First-principles data

Calculations on the Cd_Tl defect in LuS₂Tl in R3̄m (1-in-7 replacement) with GGA-PBEsol (remark: doubtful) yield a net magnetic moment of the simulation cell (spin only) of 0.406 Bohr magnetons and a largest atomic spin magnetic moment of 0.106 Bohr magnetons.
With HSE, we obtain for BaMnSe₃Zn in Cmcm a net magnetic moment of the simulation cell (spin only) of 30 Bohr magnetons and a largest atomic spin magnetic moment of 4.673 Bohr magnetons.
With TASK, we obtain for the Al_C defect in C₆K₂N₆Pt in P3̄1m (1-in-18 replacement) a net magnetic moment of the simulation cell (spin only) of 1 Bohr magnetons and a largest atomic spin magnetic moment of 0.710 Bohr magnetons.
Calculations on the neutral V_Ta defect in CoFeTaTi in F4̄3m (32 atoms/cell) with OFR2 (remark: doubtful) yield a net magnetic moment of the simulation cell (spin only) of 11.4 Bohr magnetons.
With HSE06+D3(BJ), we obtain for Sb substituting for V in 1T-VSe2 in P-3m1 (1 in 9) a net magnetic moment of the simulation cell (spin only) of 9.053 Bohr magnetons and a largest atomic spin magnetic moment of 2.051 Bohr magnetons.
Calculations on the neutral V_H defect (next to 9 H and 3 Lu) in H₃Lu in P3̄c1 (24 atoms/cell) with GGA-PBEsol (remark: doubtful) yield a net magnetic moment of the simulation cell (spin only) of 0.969 Bohr magnetons.
With HLE16, we obtain for the neutral Raᵢ defect in MnO₆RaTe in P312 (27 atoms/cell) a net magnetic moment of the simulation cell (spin only) of 10.93 Bohr magnetons and a largest atomic spin magnetic moment of 3.712 Bohr magnetons.
Calculations on the Cl_Se defect (site 1 of 6) in Mo₃Se₆TaTe₂ in P3m1 (1-in-18 replacement) with HSEsol (remark: doubtful) yield a net magnetic moment of the simulation cell (spin only) of 3.434 Bohr magnetons.